Simulation summary

orthorhombic ordered Ga0.5Al0.5P (Pmc21) by HSE06 hybrid DFT (remark: doubtful: it includes the strain energy of another functional's geometry) → ΔH_f -0.6 eV atom⁻¹
monoclinic Mg2Sn2GeO8 (C2) by DFT (PBEsol) → ΔH_f -2.0 eV atom⁻¹
rhombohedral Mn2BiS (R-3m) by SevenNet-l3i5 (machine-learned potential) → ΔH_f -0.1 eV atom⁻¹
monoclinic Rb2LiAgThO4 (Cm) by r²SCAN+D3(BJ) → ΔH_f -2.2 eV atom⁻¹
AsP5 (Cm) by optB88-vdW → ΔH_f 0.0 eV atom⁻¹
hexagonal ordered TiSb0.5P0.5 (P63/mmc) by r2SCAN meta-GGA → ΔH_f -1.0 eV atom⁻¹
monoclinic ScInAu2O6 (P2/m) by rMS-RPBEl (remark: doubtful: it includes the strain energy of another functional's geometry) → ΔH_f -1.1 eV atom⁻¹
hexagonal ScNiGe (P-62m) by r²SCAN+rVV10 → ΔH_f -0.8 eV atom⁻¹